* In3AsSb2 (P-3m1), ordered, space group P3m1, 33% unlike pairs: MACE-MPA-0 (machine-learned potential) (remark: doubtful: a label or description may not fit the structure that was computed) heat of formation 0.0 eV per atom